First-principles data

ωB97M-V//ωB97X-D3(BJ) predicts that the gas-phase addition CrO2Cl2 + NH3 → CrO(NH2)(OH)Cl2 (remark: not checked against measurements; spin-contaminated; hybrids probably favor this open-shell state too much) has an enthalpy change from reactants to products at 298 K of 22.4 kJ mol⁻¹, a reaction Gibbs energy ΔrG at 100 °C and 1 bar of 70.7 kJ mol⁻¹, a reaction Gibbs energy ΔrG at 200 °C and 1 bar of 83.4 kJ mol⁻¹, a reaction Gibbs energy ΔrG at 300 °C and 1 bar of 95.8 kJ mol⁻¹ and a reaction Gibbs energy ΔrG at 400 °C and 1 bar of 107.8 kJ mol⁻¹.